compound; system; functional; remark; result
gas-phase oxidative addition of Si₂H₆ to Rh(acac) to form Rh(SiH₃)₂(acac); acac: acetylacetonate; collision theory for hard spheres 5 Å across; "not checked against measurements; no saddle was found, and the real rate may be far lower; needs a change of spin, so may be far slower; may be far slower at low pressure"; "upper limit on log10 of the high-pressure limiting rate coefficient in cm³ molecule⁻¹ s⁻¹ for the triplet channel at 100 °C -9.5; upper limit on log10 of the high-pressure limiting rate coefficient in cm³ molecule⁻¹ s⁻¹ for the triplet channel at 200 °C -9.4; upper limit on log10 of the high-pressure limiting rate coefficient in cm³ molecule⁻¹ s⁻¹ for the triplet channel at 300 °C -9.4; upper limit on log10 of the high-pressure limiting rate coefficient in cm³ molecule⁻¹ s⁻¹ for the triplet channel at 400 °C -9.4"
Pt(CH₃)₂ + SiH₂Cl₂ → PtH(SiHCl₂)(CH₃)₂ (gas phase, oxidative addition); -; collision-limit rate theory on ωB97M-V//ωB97X-D3(BJ); "this method missed its lab check on rates; no saddle was found, and the real rate may be far lower; a species has a lower, rearranged form; may be far slower at low pressure; the bond is only partly broken in the product"; "log10 k_∞ at 100 °C (upper limit, k_∞ in cm³ molecule⁻¹ s⁻¹) -9.6; log10 k_∞ at 200 °C (upper limit, k_∞ in cm³ molecule⁻¹ s⁻¹) -9.5; log10 k_∞ at 300 °C (upper limit, k_∞ in cm³ molecule⁻¹ s⁻¹) -9.5; log10 k_∞ at 400 °C (upper limit, k_∞ in cm³ molecule⁻¹ s⁻¹) -9.5"
gas-phase ligand-exchange reaction ZrF₄ + AlI₃ → ZrF₃I + AlFI₂; -; collision-limit rate theory on CCSD(T)//ωB97X-D3(BJ); "not checked against measurements; no saddle was found, and the real rate may be far lower; the pair may be trapped as a complex"; "log10 k_∞ at 100 °C (upper limit, k_∞ in cm³ molecule⁻¹ s⁻¹) -9.7; log10 k_∞ at 200 °C (upper limit, k_∞ in cm³ molecule⁻¹ s⁻¹) -9.7; log10 k_∞ at 300 °C (upper limit, k_∞ in cm³ molecule⁻¹ s⁻¹) -9.6; log10 k_∞ at 400 °C (upper limit, k_∞ in cm³ molecule⁻¹ s⁻¹) -9.6"
gas-phase oxidative addition Mo(CH2CHCH2)Cp(CO) + HI → MoH(CH2CHCH2)CpI(CO); -; collision theory for hard spheres 5 Å across; "not checked against measurements; no saddle was found, and the real rate may be far lower; may be far slower at low pressure"; "log10 k_∞ at 100 °C (upper limit, k_∞ in cm³ molecule⁻¹ s⁻¹) -9.6; log10 k_∞ at 200 °C (upper limit, k_∞ in cm³ molecule⁻¹ s⁻¹) -9.6; log10 k_∞ at 300 °C (upper limit, k_∞ in cm³ molecule⁻¹ s⁻¹) -9.5; log10 k_∞ at 400 °C (upper limit, k_∞ in cm³ molecule⁻¹ s⁻¹) -9.5"
gas-phase ligand-exchange reaction Nb(CH₃)₃Cl₂ + Al(CH₃)₃ → Nb(CH₃)₄Cl + Al(CH₃)₂Cl; -; collision-limit rate theory on r2SCAN-D4//ωB97X-D3(BJ); "not checked against measurements; no saddle was found, and the real rate may be far lower; a second search found a slower path, over a saddle"; "log10 k_∞ at 100 °C (upper limit, k_∞ in cm³ molecule⁻¹ s⁻¹) -12.5; log10 k_∞ at 200 °C (upper limit, k_∞ in cm³ molecule⁻¹ s⁻¹) -11.8; log10 k_∞ at 300 °C (upper limit, k_∞ in cm³ molecule⁻¹ s⁻¹) -11.3; log10 k_∞ at 400 °C (upper limit, k_∞ in cm³ molecule⁻¹ s⁻¹) -10.9"
the gas-phase oxidative addition Ni(PF3)3 + SiH2Cl2 → NiH(SiHCl2)(PF3)3; -; collision-limit rate theory on r2SCAN-D4//ωB97X-D3(BJ); "the same calculation in ωB97M-V missed its lab check on rates; no saddle was found, and the real rate may be far lower; may be far slower at low pressure; the bond is only partly broken in the product"; "log10 k_∞ at 100 °C (upper limit, k_∞ in cm³ molecule⁻¹ s⁻¹) -9.6; log10 k_∞ at 200 °C (upper limit, k_∞ in cm³ molecule⁻¹ s⁻¹) -9.5; log10 k_∞ at 300 °C (upper limit, k_∞ in cm³ molecule⁻¹ s⁻¹) -9.5; log10 k_∞ at 400 °C (upper limit, k_∞ in cm³ molecule⁻¹ s⁻¹) -9.5"
the gas-phase protolysis MoO2F2 + HCOOH → MoO2(HCOO)F + HF; -; collision-limit rate theory on PW6B95-D3(BJ)//ωB97X-D3(BJ); "the same calculation in ωB97M-V missed its lab check on rates; no saddle was found, and the real rate may be far lower; a second search found a slower path, over a saddle"; "log10 k_∞ at 100 °C (upper limit, k_∞ in cm³ molecule⁻¹ s⁻¹) -13.0; log10 k_∞ at 200 °C (upper limit, k_∞ in cm³ molecule⁻¹ s⁻¹) -12.5; log10 k_∞ at 300 °C (upper limit, k_∞ in cm³ molecule⁻¹ s⁻¹) -12.1; log10 k_∞ at 400 °C (upper limit, k_∞ in cm³ molecule⁻¹ s⁻¹) -11.9"
the gas-phase insertion WCl5 + SiF2 → W(SiClF2)Cl4; -; collision theory for hard spheres 5 Å across; "not checked against measurements; no saddle was found, and the real rate may be far lower; may be far slower at low pressure"; "log10 k_∞ at 100 °C (upper limit, k_∞ in cm³ molecule⁻¹ s⁻¹) -9.5; log10 k_∞ at 200 °C (upper limit, k_∞ in cm³ molecule⁻¹ s⁻¹) -9.5; log10 k_∞ at 300 °C (upper limit, k_∞ in cm³ molecule⁻¹ s⁻¹) -9.4; log10 k_∞ at 400 °C (upper limit, k_∞ in cm³ molecule⁻¹ s⁻¹) -9.4"
gas-phase reaction InF₃ + CH₃OH → In(CH₃O)F₂ + HF; -; collision-limit rate theory on PBE0-D3(BJ)//ωB97X-D3(BJ); "the same calculation in ωB97M-V missed its lab check on rates; no saddle was found, and the real rate may be far lower"; "log10 k_∞ at 100 °C (upper limit, k_∞ in cm³ molecule⁻¹ s⁻¹) -12.5; log10 k_∞ at 200 °C (upper limit, k_∞ in cm³ molecule⁻¹ s⁻¹) -11.8; log10 k_∞ at 300 °C (upper limit, k_∞ in cm³ molecule⁻¹ s⁻¹) -11.4; log10 k_∞ at 400 °C (upper limit, k_∞ in cm³ molecule⁻¹ s⁻¹) -11.1"
gas-phase insertion pathway from TaI₅ + SiCl₂ to Ta(SiCl₂I)I₄; -; collision theory for hard spheres 5 Å across; "not checked against measurements; no saddle was found, and the real rate may be far lower; may be far slower at low pressure"; "log10 k_∞ at 100 °C (upper limit, k_∞ in cm³ molecule⁻¹ s⁻¹) -9.6; log10 k_∞ at 200 °C (upper limit, k_∞ in cm³ molecule⁻¹ s⁻¹) -9.6; log10 k_∞ at 300 °C (upper limit, k_∞ in cm³ molecule⁻¹ s⁻¹) -9.5; log10 k_∞ at 400 °C (upper limit, k_∞ in cm³ molecule⁻¹ s⁻¹) -9.5"
gas-phase abstraction from SiH₄ by atomic chlorine to form SiH₃ and HCl; -; collision theory for hard spheres 5 Å across; "not checked against measurements; no saddle was found, and the real rate may be far lower"; "log10 k_∞ at 100 °C (upper limit, k_∞ in cm³ molecule⁻¹ s⁻¹) -9.3; log10 k_∞ at 200 °C (upper limit, k_∞ in cm³ molecule⁻¹ s⁻¹) -9.2; log10 k_∞ at 300 °C (upper limit, k_∞ in cm³ molecule⁻¹ s⁻¹) -9.2; log10 k_∞ at 400 °C (upper limit, k_∞ in cm³ molecule⁻¹ s⁻¹) -9.1"
the gas-phase oxidative addition Rh(EtCp)(CO) + HCl → RhH(EtCp)Cl(CO); -; collision theory for hard spheres 5 Å across; "not checked against measurements; no saddle was found, and the real rate may be far lower; may be far slower at low pressure"; "log10 k_∞ at 100 °C (upper limit, k_∞ in cm³ molecule⁻¹ s⁻¹) -9.4; log10 k_∞ at 200 °C (upper limit, k_∞ in cm³ molecule⁻¹ s⁻¹) -9.4; log10 k_∞ at 300 °C (upper limit, k_∞ in cm³ molecule⁻¹ s⁻¹) -9.3; log10 k_∞ at 400 °C (upper limit, k_∞ in cm³ molecule⁻¹ s⁻¹) -9.3"
gas-phase ligand-exchange reaction HfF₄ + TiCl₄ → HfClF₃ + TiCl₃F; -; collision-limit rate theory on PBE0-D3(BJ)//ωB97X-D3(BJ); "not checked against measurements; no saddle was found, and the real rate may be far lower"; "log10 k_∞ at 100 °C (upper limit, k_∞ in cm³ molecule⁻¹ s⁻¹) -9.7; log10 k_∞ at 200 °C (upper limit, k_∞ in cm³ molecule⁻¹ s⁻¹) -9.6; log10 k_∞ at 300 °C (upper limit, k_∞ in cm³ molecule⁻¹ s⁻¹) -9.6; log10 k_∞ at 400 °C (upper limit, k_∞ in cm³ molecule⁻¹ s⁻¹) -9.6"
gas-phase reaction MoOCl₃ + CH₃OH → MoO(CH₃O)Cl₂ + HCl; -; collision-limit rate theory on r2SCAN-D4//ωB97X-D3(BJ); "the same calculation in ωB97M-V missed its lab check on rates; no saddle was found, and the real rate may be far lower"; "log10 k_∞ at 100 °C (upper limit, k_∞ in cm³ molecule⁻¹ s⁻¹) -10.1; log10 k_∞ at 200 °C (upper limit, k_∞ in cm³ molecule⁻¹ s⁻¹) -10.2; log10 k_∞ at 300 °C (upper limit, k_∞ in cm³ molecule⁻¹ s⁻¹) -10.2; log10 k_∞ at 400 °C (upper limit, k_∞ in cm³ molecule⁻¹ s⁻¹) -10.3"
the gas-phase ligand exchange ScCl3 + Al(C2H5)3 → Sc(C2H5)Cl2 + Al(C2H5)2Cl; -; collision-limit rate theory on PBE0-D3(BJ)//ωB97X-D3(BJ); "not checked against measurements; no saddle was found, and the real rate may be far lower; the pair may be trapped as a complex"; "log10 k_∞ at 100 °C (upper limit, k_∞ in cm³ molecule⁻¹ s⁻¹) -11.6; log10 k_∞ at 200 °C (upper limit, k_∞ in cm³ molecule⁻¹ s⁻¹) -11.0; log10 k_∞ at 300 °C (upper limit, k_∞ in cm³ molecule⁻¹ s⁻¹) -10.5; log10 k_∞ at 400 °C (upper limit, k_∞ in cm³ molecule⁻¹ s⁻¹) -10.2"
gas-phase oxidative addition Ir(MeCp) + HI → IrH(MeCp)I; -; collision theory for hard spheres 5 Å across; "not checked against measurements; no saddle was found, and the real rate may be far lower; needs a change of spin, so may be far slower; may be far slower at low pressure"; "upper bound on log10(k_∞/cm³ molecule⁻¹ s⁻¹) on the singlet surface at 100 °C -9.6; upper bound on log10(k_∞/cm³ molecule⁻¹ s⁻¹) on the singlet surface at 200 °C -9.6; upper bound on log10(k_∞/cm³ molecule⁻¹ s⁻¹) on the singlet surface at 300 °C -9.5; upper bound on log10(k_∞/cm³ molecule⁻¹ s⁻¹) on the singlet surface at 400 °C -9.5"
the gas-phase oxidative addition Rh(C2H4)Cp + SiH4 → RhH(C2H4)(SiH3)Cp; -; collision theory for hard spheres 5 Å across; "not checked against measurements; no saddle was found, and the real rate may be far lower; may be far slower at low pressure"; "log10 k_∞ at 100 °C (upper limit, k_∞ in cm³ molecule⁻¹ s⁻¹) -9.4; log10 k_∞ at 200 °C (upper limit, k_∞ in cm³ molecule⁻¹ s⁻¹) -9.3; log10 k_∞ at 300 °C (upper limit, k_∞ in cm³ molecule⁻¹ s⁻¹) -9.3; log10 k_∞ at 400 °C (upper limit, k_∞ in cm³ molecule⁻¹ s⁻¹) -9.2"
the gas-phase ligand exchange HfCl4 + Al(CH3)3 → Hf(CH3)Cl3 + Al(CH3)2Cl; -; collision-limit rate theory on ωB97M-V//ωB97X-D3(BJ); "not checked against measurements; no saddle was found, and the real rate may be far lower"; "log10 k_∞ at 100 °C (upper limit, k_∞ in cm³ molecule⁻¹ s⁻¹) -10.1; log10 k_∞ at 200 °C (upper limit, k_∞ in cm³ molecule⁻¹ s⁻¹) -9.8; log10 k_∞ at 300 °C (upper limit, k_∞ in cm³ molecule⁻¹ s⁻¹) -9.7; log10 k_∞ at 400 °C (upper limit, k_∞ in cm³ molecule⁻¹ s⁻¹) -9.6"
gas-phase ligand-exchange reaction Zn(CH₃)₂ + AlCl₃ → Zn(CH₃)Cl + Al(CH₃)Cl₂; -; collision theory for hard spheres 5 Å across; "not checked against measurements; no saddle was found, and the real rate may be far lower"; "log10 k_∞ at 100 °C (upper limit, k_∞ in cm³ molecule⁻¹ s⁻¹) -9.5; log10 k_∞ at 200 °C (upper limit, k_∞ in cm³ molecule⁻¹ s⁻¹) -9.5; log10 k_∞ at 300 °C (upper limit, k_∞ in cm³ molecule⁻¹ s⁻¹) -9.4; log10 k_∞ at 400 °C (upper limit, k_∞ in cm³ molecule⁻¹ s⁻¹) -9.4"
gas-phase abstraction Ru(dmbd)(CO)3 + Cl → Ru(CH3C(CH2)C(CH2)CH2)(CO)3 + HCl; dmbd: 2,3-dimethylbutadiene; collision theory for hard spheres 5 Å across; "not checked against measurements; no saddle was found, and the real rate may be far lower; a second search found a slower path, over a saddle"; "log10 k_∞ at 100 °C (upper limit, k_∞ in cm³ molecule⁻¹ s⁻¹) -9.4; log10 k_∞ at 200 °C (upper limit, k_∞ in cm³ molecule⁻¹ s⁻¹) -9.4; log10 k_∞ at 300 °C (upper limit, k_∞ in cm³ molecule⁻¹ s⁻¹) -9.3; log10 k_∞ at 400 °C (upper limit, k_∞ in cm³ molecule⁻¹ s⁻¹) -9.3"
the gas-phase protolysis ScCl3 + H2O2 → Sc(OOH)Cl2 + HCl; -; collision-limit rate theory on r2SCAN-D4//ωB97X-D3(BJ); "the same calculation in ωB97M-V missed its lab check on rates; no saddle was found, and the real rate may be far lower"; "log10 k_∞ at 100 °C (upper limit, k_∞ in cm³ molecule⁻¹ s⁻¹) -9.4; log10 k_∞ at 200 °C (upper limit, k_∞ in cm³ molecule⁻¹ s⁻¹) -9.3; log10 k_∞ at 300 °C (upper limit, k_∞ in cm³ molecule⁻¹ s⁻¹) -9.3; log10 k_∞ at 400 °C (upper limit, k_∞ in cm³ molecule⁻¹ s⁻¹) -9.3"
gas-phase ligand-exchange reaction MoO₂Cl₂ + BH₃ → MoH(O)₂Cl + BH₂Cl; -; collision-limit rate theory on ωB97M-V//ωB97X-D3(BJ); "not checked against measurements; no saddle was found, and the real rate may be far lower; a second search found a slower path, over a saddle"; "log10 k_∞ at 100 °C (upper limit, k_∞ in cm³ molecule⁻¹ s⁻¹) -11.3; log10 k_∞ at 200 °C (upper limit, k_∞ in cm³ molecule⁻¹ s⁻¹) -10.6; log10 k_∞ at 300 °C (upper limit, k_∞ in cm³ molecule⁻¹ s⁻¹) -10.2; log10 k_∞ at 400 °C (upper limit, k_∞ in cm³ molecule⁻¹ s⁻¹) -9.9"
gas-phase ligand-exchange reaction TaCl₅ + BH₃ → TaHCl₄ + BH₂Cl; -; collision-limit rate theory on PBE0-D3(BJ)//ωB97X-D3(BJ); "not checked against measurements; no saddle was found, and the real rate may be far lower"; "log10 k_∞ at 100 °C (upper limit, k_∞ in cm³ molecule⁻¹ s⁻¹) -10.6; log10 k_∞ at 200 °C (upper limit, k_∞ in cm³ molecule⁻¹ s⁻¹) -10.0; log10 k_∞ at 300 °C (upper limit, k_∞ in cm³ molecule⁻¹ s⁻¹) -9.7; log10 k_∞ at 400 °C (upper limit, k_∞ in cm³ molecule⁻¹ s⁻¹) -9.5"
gas-phase ligand-exchange reaction MoO₂Br₂ + AlI₃ → MoO₂BrI + AlBrI₂; -; collision theory for hard spheres 5 Å across; "not checked against measurements; no saddle was found, and the real rate may be far lower"; "log10 k_∞ at 100 °C (upper limit, k_∞ in cm³ molecule⁻¹ s⁻¹) -9.8; log10 k_∞ at 200 °C (upper limit, k_∞ in cm³ molecule⁻¹ s⁻¹) -9.7; log10 k_∞ at 300 °C (upper limit, k_∞ in cm³ molecule⁻¹ s⁻¹) -9.7; log10 k_∞ at 400 °C (upper limit, k_∞ in cm³ molecule⁻¹ s⁻¹) -9.7"
gas-phase reaction NiCl₂ + N₂H₄ → Ni(NH₂NH)Cl + HCl; -; collision-limit rate theory on CCSD(T)//ωB97X-D3(BJ); "the same calculation in ωB97M-V missed its lab check on rates; no saddle was found, and the real rate may be far lower; a large T1 diagnostic; a ground state's spin is unsure; the pair may be trapped as a complex"; "log10 k_∞ at 100 °C (upper limit, k_∞ in cm³ molecule⁻¹ s⁻¹) -14.8; log10 k_∞ at 200 °C (upper limit, k_∞ in cm³ molecule⁻¹ s⁻¹) -13.5; log10 k_∞ at 300 °C (upper limit, k_∞ in cm³ molecule⁻¹ s⁻¹) -12.6; log10 k_∞ at 400 °C (upper limit, k_∞ in cm³ molecule⁻¹ s⁻¹) -11.9"
gas-phase reaction WF6 + Si(NH2)3 → WF5 + SiF(NH2)3; "second reactant: a molecular model of a K centre, which is a threefold Si with an unpaired electron; surface modeled: silicon nitride"; collision theory for hard spheres 5 Å across; "not checked against measurements; no saddle was found, and the real rate may be far lower; the pair has a much lower bound form, so the molecule may stay on the site instead; the pair may be trapped as a complex"; "log10 k_∞ at 100 °C (upper limit, k_∞ in cm³ molecule⁻¹ s⁻¹) -9.5; log10 k_∞ at 200 °C (upper limit, k_∞ in cm³ molecule⁻¹ s⁻¹) -9.5; log10 k_∞ at 300 °C (upper limit, k_∞ in cm³ molecule⁻¹ s⁻¹) -9.5; log10 k_∞ at 400 °C (upper limit, k_∞ in cm³ molecule⁻¹ s⁻¹) -9.4"
gas-phase ligand-exchange reaction ScBr₃ + BH₃ → ScHBr₂ + BH₂Br; -; collision-limit rate theory on ωB97M-V//ωB97X-D3(BJ); "not checked against measurements; no saddle was found, and the real rate may be far lower; the pair may be trapped as a complex"; "log10 k_∞ at 100 °C (upper limit, k_∞ in cm³ molecule⁻¹ s⁻¹) -25.7; log10 k_∞ at 200 °C (upper limit, k_∞ in cm³ molecule⁻¹ s⁻¹) -21.8; log10 k_∞ at 300 °C (upper limit, k_∞ in cm³ molecule⁻¹ s⁻¹) -19.2; log10 k_∞ at 400 °C (upper limit, k_∞ in cm³ molecule⁻¹ s⁻¹) -17.4"
gas-phase abstraction MoHCp(CO)3 + H → MoCp(CO)3 + H2; -; collision theory for hard spheres 5 Å across; "not checked against measurements; no saddle was found, and the real rate may be far lower"; "log10 k_∞ at 100 °C (upper limit, k_∞ in cm³ molecule⁻¹ s⁻¹) -8.7; log10 k_∞ at 200 °C (upper limit, k_∞ in cm³ molecule⁻¹ s⁻¹) -8.6; log10 k_∞ at 300 °C (upper limit, k_∞ in cm³ molecule⁻¹ s⁻¹) -8.6; log10 k_∞ at 400 °C (upper limit, k_∞ in cm³ molecule⁻¹ s⁻¹) -8.5"
gas-phase oxidative addition Ru(CH3)Cp(CO) + HCl → RuH(CH3)CpCl(CO); -; collision theory for hard spheres 5 Å across; "not checked against measurements; no saddle was found, and the real rate may be far lower; may be far slower at low pressure"; "log10 k_∞ at 100 °C (upper limit, k_∞ in cm³ molecule⁻¹ s⁻¹) -9.4; log10 k_∞ at 200 °C (upper limit, k_∞ in cm³ molecule⁻¹ s⁻¹) -9.4; log10 k_∞ at 300 °C (upper limit, k_∞ in cm³ molecule⁻¹ s⁻¹) -9.3; log10 k_∞ at 400 °C (upper limit, k_∞ in cm³ molecule⁻¹ s⁻¹) -9.3"
gas-phase ligand-exchange reaction MoO₂I₂ + Al(CH₃)₂Cl → MoO₂ClI + Al(CH₃)₂I; -; collision-limit rate theory on r2SCAN-D4//ωB97X-D3(BJ); "not checked against measurements; no saddle was found, and the real rate may be far lower"; "log10 k_∞ at 100 °C (upper limit, k_∞ in cm³ molecule⁻¹ s⁻¹) -11.2; log10 k_∞ at 200 °C (upper limit, k_∞ in cm³ molecule⁻¹ s⁻¹) -10.7; log10 k_∞ at 300 °C (upper limit, k_∞ in cm³ molecule⁻¹ s⁻¹) -10.5; log10 k_∞ at 400 °C (upper limit, k_∞ in cm³ molecule⁻¹ s⁻¹) -10.3"
the gas-phase ligand exchange Ga(CH3)3 + BH3 → GaH(CH3)2 + BH2CH3; -; collision theory for hard spheres 5 Å across; "not checked against measurements; no saddle was found, and the real rate may be far lower"; "log10 k_∞ at 100 °C (upper limit, k_∞ in cm³ molecule⁻¹ s⁻¹) -9.2; log10 k_∞ at 200 °C (upper limit, k_∞ in cm³ molecule⁻¹ s⁻¹) -9.2; log10 k_∞ at 300 °C (upper limit, k_∞ in cm³ molecule⁻¹ s⁻¹) -9.1; log10 k_∞ at 400 °C (upper limit, k_∞ in cm³ molecule⁻¹ s⁻¹) -9.1"
gas-phase ligand exchange Al(N(CH3)2)3 + BH3 → AlH(N(CH3)2)2 + BH2N(CH3)2; -; collision theory for hard spheres 5 Å across; "not checked against measurements; no saddle was found, and the real rate may be far lower; the pair may be trapped as a complex"; "log10 k_∞ at 100 °C (upper limit, k_∞ in cm³ molecule⁻¹ s⁻¹) -9.2; log10 k_∞ at 200 °C (upper limit, k_∞ in cm³ molecule⁻¹ s⁻¹) -9.2; log10 k_∞ at 300 °C (upper limit, k_∞ in cm³ molecule⁻¹ s⁻¹) -9.1; log10 k_∞ at 400 °C (upper limit, k_∞ in cm³ molecule⁻¹ s⁻¹) -9.1"